compound; space group; system; theory; remark; result
C18H10Cl2O2Se2; #2; -; HSE06+D3; -; calculated min. direct gap 1.921 eV
TaTiW4; #12; [010] axis strained uniaxially by -1.6%; PBEsol; -; "electronic density of states near the Fermi level (within about 0.2 eV) 0.638 states/eV per atom; strain energy 4.591 meV/atom; longitudinal stress in uniaxial tension (+) or compression (−) -5.748 GPa"
Cu2Bi2O2SSe; #99; -; r2SCAN+D3(BJ); -; harmonic mean of the directional hole effective masses 0.651 mₑ
PdAg3Au3In5; #156; -; PBEsol; -; atomic volume 21.1 A^3/atom
1T-palladium diselenide; #164; [0001] axis strained uniaxially by -2.4%; LDA; -; "electronic density of states near the Fermi level (within about 0.2 eV) 0.398 states/eV per atom; avg. Fermi velocity vF 5.791 10⁵ m/s; strain energy 2.256 meV/atom; longitudinal stress in uniaxial tension (+) or compression (−) -1.649 GPa"
Sb4O2S2TeSe; P1; -; r2SCAN+D3(BJ); -; atomic volume 23.8 A^3/atom
Se2Br; C2/m; -; SevenNet-l3i5+D3(BJ) (machine-learned potential); doubtful: it relaxed to a cell whose proportions differ from the given one's by over 8%; heat of formation -0.16 eV per atom
Zn2Si2P3Bi; C2; -; PBEsol; doubtful; average electron effective mass 0.27 mₑ
Mn4HgO5; #87; -; PBEsol; -; "reflectance at 589 nm 19.86 %; real part of the complex refractive index at 589 nm 2.141; optical extinction coefficient at a wavelength of 589 nm 0.905; real part of the complex refractive index at 193 nm 1.860; optical extinction coefficient at a wavelength of 193 nm 1.371"
Mg2BeCd3Se6; #156; -; r2SCAN; -; heat of formation -0.96 eV per atom
Sc2TiO3; P-3m1; -; RPA@r2SCAN; -; heat of formation -2.86 eV per atom
Mg2NiAl; P63/mmc; +1.5% uniaxial strain along [1-100]; PBEsol; -; "electronic density of states near the Fermi level (within about 0.2 eV) 0.360 states/eV per atom; strain energy 1.013 meV/atom; longitudinal stress in uniaxial tension (+) or compression (−) 1.343 GPa"